Computed values

- (100)-oriented CaIrCoSi₂ surface (space group I-4m2), slab thickness = 5.9 Å: r2SCAN E_surf 1.9 J/m²
- Pb₄SSe₂Te (space group P2/m), neutral selenium-on-sulfur antisite, 32-atom supercell: HSE06 calculated largest Eg near the Fermi energy 0.606 eV, calculated energy of the lowest unoccupied state relative to the highest occupied state 0.606 eV
- chalcopyrite MgSiP2 (space group I-42d), Ta substituting for Mg, 1 in 10: r²SCANh (remark: doubtful: the moment doesn't fit the electron count, so bands are partly filled on this k-mesh) calculated largest Eg near the Fermi energy 1.077 eV, calculated energy of the lowest unoccupied state relative to the highest occupied state 0.000 eV, net magnetic moment of the simulation cell (spin only) 1.249 μ_B, maximum site-projected spin moment 0.641 μ_B; vs experiment: undoped MgSiP2 (chalcopyrite, I-42d): band gap = 2.03 eV
- Ti₅O₉ (space group P-1), arsenic substitutional on oxygen (site 8 of 9), 1-in-18 replacement: AM05 DOS within ~0.4 eV of EF 0.509 states/eV per atom, net magnetic moment of the simulation cell (spin only) 0.075 μ_B, maximum site-projected spin moment 0.020 μ_B
- Sn₅HgSe₆ (space group C2/m): PET-OMat-S (machine-learned potential) (remark: without LO-TO splitting) highest Γ-point phonon frequency 131 cm^-1
- Ni3Cu (space group I4/mmm), neutral Ni vacancy (site 3 of 3), 32-atom cell, Ni-rich: r2SCAN defect formation enthalpy ΔHf 1.5 eV
- ordered Hf₀.₆₂₅Ti₀.₃₇₅C (space group P1), neutral titanium-on-hafnium antisite (site 3 of 5), 48-atom supercell: HSE06 DOS within ~0.4 eV of EF 0.105 states/eV per atom
- (11-20)-oriented Hg₂ZnSe₃ surface (space group P3m1), slab thickness = 6.3 Å: PBEsol+D3(BJ) E_vac − E_VBM 5.5 eV
- Au₃In₄Sb₂ (space group P3m1), neutral gold monovacancy (next to 7 In and 1 Sb), 36-atom supercell: r2SCAN DOS within ~0.4 eV of EF 0.354 states/eV per atom
- Al₂Se₃ (dialuminum triselenide) (space group Imm2), (110) slab, slab thickness = 10.9 Å: PBEsol E_surf 0.5 J/m²
- (101)-oriented Nb₃IrPt₂ surface (space group P4/mmm), slab thickness = 5.5 Å: HSE06 (remark: doubtful: it includes the strain energy of another functional's geometry) E_surf 2.7 J/m²
- (110)-oriented Mg₅Rh₄Pt surface (space group P4/mmm), slab thickness = 8.7 Å: r2SCAN work function 4.3 eV